{"formula": "Sr₂CuAu₆Si", "sg": "#166", "xc": "r²SCAN", "width of hyperbolic range [eV]": 0.00, "mean interband ε2 from 800 to 2500 nm": 25}
{"formula": "RbC4O3SF9", "sg": "P21/c", "xc": "r2SCAN+rVV10", "electrons per atom (filled shells, Rb 4p)": 6.0, "band centre from the valence band top (filled shells, Rb 4p) [eV]": -8.04, "electrons per atom (filled shells, C 2p)": 1.7, "band centre from the valence band top (filled shells, C 2p) [eV]": -7.65, "electrons per atom (filled shells, O 2p)": 4.9, "band centre from the valence band top (filled shells, O 2p) [eV]": -2.50}
{"formula": "YPt₃P", "sg": "#107", "xc": "r²SCAN", "absorption of a small sphere in water (400 to 700 nm) [μm²/μm³]": 15, "absorption of a small sphere in water (700 to 1350 nm) [μm²/μm³]": 4.8}
{"formula": "BaMgCo₂F₈", "sg": "#2", "xc": "r2SCAN+U shifted to the HSE06 gap", "refractive index at long wavelengths": 1.49, "electronic permittivity": 2.22, "refractive index at 589 nm": 1.50, "birefringence at long wavelengths": 0.036, "birefringence at 589 nm": 0.038, "Abbe number": 72}
{"formula": "SnTcF₆", "sg": "#148", "xc": "r²SCAN", "magnetic moment [μB per atom]": 0.0}
{"formula": "C₂H₅Cu₂N₅O₅S", "sg": "#14", "xc": "r2SCAN+rVV10", "nearest neighbours (O–H) [Å]": 0.99, "nearest neighbours (N–H) [Å]": 1.01, "nearest neighbours (C–N) [Å]": 1.31, "nearest neighbours (O–S) [Å]": 1.47, "nearest neighbours (Cu–N) [Å]": 1.93, "nearest neighbours (Cu–O) [Å]": 1.94}
{"formula": "Rb₃AgMg₂Cl₉", "sg": "#164", "xc": "r2SCAN+rVV10", "formation energy [eV per atom]": -1.9}
{"formula": "CaFe₄Ga₈", "sg": "#139", "xc": "r²SCAN", "mean Bader charge (Ca) [e]": 1.32, "mean Bader charge (Fe) [e]": -0.07, "mean Bader charge (Ga) [e]": -0.13}
{"formula": "Li₃CaReN₃", "sg": "#148", "xc": "r²SCAN", "nearest neighbours (Re–N) [Å]": 1.89, "nearest neighbours (Li–N) [Å]": 1.94, "nearest neighbours (Ca–N) [Å]": 2.56}
{"formula": "Na₃CaB₅O₁₀", "sg": "#2", "xc": "r2SCAN shifted to the HSE06 gap", "refractive index at 589 nm (at 36° from a)": 1.53, "refractive index at 589 nm (at 49° from b)": 1.55, "refractive index at 589 nm (at 32° from c)": 1.58}
{"formula": "Ga2VBr2Cl6", "sg": "P-3", "xc": "r2SCAN+U+rVV10", "formation energy [eV per atom]": -1.3}
{"formula": "Y₃Si₃O₁₀F", "sg": "#14", "xc": "r²SCAN", "nearest neighbours (Si–O) [Å]": 1.61, "nearest neighbours (Y–O) [Å]": 2.22, "nearest neighbours (Y–F) [Å]": 2.24}